1. hydroxylated α-Al₂O₃(0001) slab carrying 15.3 bridging OH groups per square nanometer of surface, Al atom (in C3H8AlO2; bonded to 2 O, and to 3 O of the surface) of the adsorbed product of the step O-AlMe(OiPr)* + H2O → O-Al(OH)(OiPr)* + CH4 (earlier: AlMe2(OiPr) monomer binds at O-H and loses Me as CH4), coverage 0.73 per nm²: r2SCAN ΔSCF on r2SCAN+rVV10 geometries (remark: not checked against measurements; the product may have lower forms) Al 2p3/2 core-electron binding energy shift (ΔCEBE) from Al attached to O and 2 C in gaseous (CH3)2AlOCH(CH3)2 -1.69 eV, initial-state part of the Al 2p3/2 shift (relative to Al bonded to O and 2 C in gaseous AlMe2(OiPr)) -0.94 eV, final-state (screening) part of the Al 2p3/2 shift (relative to Al bonded to O and 2 C in gaseous AlMe2(OiPr)) -0.75 eV